{"compound": "wurtzite aluminum nitride", "system": "Zn–H defect pair (Zn_{Al}–Hᵢ), charge +1, spin 1/2, about Cs symmetry, nucleus: Al with 4 N at 1.88 to 1.90 Å, 4.94 Å from the atom with the most spin, mean of 2 alike", "method": "DD-PBE0 on HSE06 geometries", "remark": "rough, as it's sensitive to the k-mesh; the isotropic part lacks core polarization", "isotropic hyperfine parameter a for ²⁷Al [MHz]": -6.09, "b(²⁷Al) = (A∥ − A_iso)/2 [MHz]": 1.69}